Computed values

SOGGA predicts that the MnRuNiAl(110) surface (space group No. 216) (8.2 Å film) has an electronic density of states near the Fermi level (within about 0.2 eV) of 0.943 states/eV per atom, a spin polarization near E_F of 36.05 % and a largest atomic spin magnetic moment of 3.515 Bohr magnetons.
r²SCAN predicts that substitutional La on the Ta site (LaTa) in TaMoN (space group No. 129) (1 in 8) has an electronic density of states near the Fermi level (within about 0.4 eV) of 0.261 states/eV per atom.
HSE12s predicts that the Ti4VGe3(101) surface (space group No. 140) (6.6 Å film) has a calculated energy gap of 0.00 eV.
HSE06 gives a neutral missing As atom (VAs) in Sc7As2Te2 (space group No. 44) (33-atom cell, from the pure elements) (remark: doubtful: it includes the strain energy of another functional's geometry) a formation energy of 4.38 eV.
SevenNet-l3i5 (machine-learned potential) gives CsKO8Cl2 (space group R-3m) a formation energy from the elements of -0.64 eV atom⁻¹.
vdW-DF-C09 predicts that Ag2HgGeSe4 (space group No. 121) has a calculated energy gap of 0.00 eV.
PBEsol+D3(BJ) predicts that the SrCaGe(100) surface (space group No. 129) (22.0 Å film) has an ionization energy of 2.86 eV.
vdW-DF3-opt2 predicts that the BaAg4Sb2(100) surface (space group No. 136) (4.2 Å film) has an electronic density of states near the Fermi level (within about 0.2 eV) of 0.304 states/eV per atom.
HSE06+D3(BJ) predicts that Ta2WVS8 (space group P3m1) has a largest atomic spin magnetic moment of 1.136 Bohr magnetons.
HSE06 gives the (010) surface of orthorhombic MnNiGe (space group Pnma) (3.6 Å film) an electronic density of states near the Fermi level (within about 0.2 eV) of 0.346 states/eV per atom, a spin polarization near E_F of -8.05 % and a largest atomic spin magnetic moment of 4.254 Bohr magnetons.
r2SCAN+D3(BJ) predicts that Ti3MoS4Se2Te2 (space group No. 8) has an average bond length from Mo to its 6 closest atoms of 2.572 Å and an average bond length from Ti to its 6 closest atoms of 2.543 Å.
r²SCAN gives substitutional Sc on the Ta site (ScTa) (site 1 of 2) in TiTaC (space group No. 160) (1 in 8) an electronic density of states near the Fermi level (within about 0.4 eV) of 0.577 states/eV per atom.
vdW-DF-C09 predicts that As substituting for Sn in cubic Ca2Sn (space group Fm-3m) (1 in 8) (remark: doubtful: the moment doesn't fit the electron count, so bands are partly filled on this k-mesh) has a net μ_spin per cell of 0.661 Bohr magnetons and a largest atomic spin magnetic moment of 0.046 Bohr magnetons.
HSE06 predicts that YBi3Mo4N12 (space group C2) has a median of the optical transition energies of 4.928 eV.
PBEsol gives a slab model of the (10-10) surface of PdAuSb2 (about 15 Å thick, with As for the outermost Sb) a nearest-neighbor distance averaged over all atoms of 2.685 Å, an out-of-plane distance between the outermost atoms of 12.60 Å and a nearest-neighbour separation between a substitutional atom and the host film of 2.527 Å.
PBEsol+DMFT predicts that ScZrTi2P2 (space group No. 107) has a calculated energy gap of 0.00 eV.
PET-OMAD-S+D3(BJ) (machine-learned potential) predicts that Hf substituting for La in LaZnSbS (space group R-3m) (1 in 8) has a ΔE_sub of 1.62 eV.
HSE06 predicts that Sc4InGa3N8 (space group No. 156) has a calculated maximum gap around the Fermi energy of 2.482 eV and a calculated energy of the lowest unoccupied state relative to the highest occupied state of 2.482 eV.
r²SCAN gives Cd substituting for Zn in a sheet of SnZnSSe (1 in 9) (remark: doubtful) an electron affinity of 3.85 eV.
r²SCAN predicts that substitutional Cr on the W site (CrW) in HfWSi (space group No. 62) (1 in 8) has an electronic density of states near the Fermi level (within about 0.4 eV) of 0.395 states/eV per atom.
HISS gives a 2D sheet of As2S2Se (space group No. 14) (2 layers) a calculated minimum direct band gap of 2.945 eV and a directionally averaged hole effective mass (harmonic mean) of 2.295 m_e.
PBEsol+DMFT gives Fe7Co (space group I4/mmm) a largest long-lived d-shell local moment in the paramagnetic state of 2.028 Bohr magnetons and a maximum instantaneous local moment of a d shell of 2.472 Bohr magnetons.
LDA predicts that the Mg4NiCu2(0001) surface (space group No. 166) (21.0 Å film) has a calculated energy gap of 0.00 eV.
rev-vdW-DF2 gives substitutional Hf on the La site (HfLa) (next to 1 Bi, 2 Ge and 3 Te) in La4GeBiTe2 (space group No. 10) (1 in 16) an electronic density of states near the Fermi level (within about 0.4 eV) of 0.347 states/eV per atom.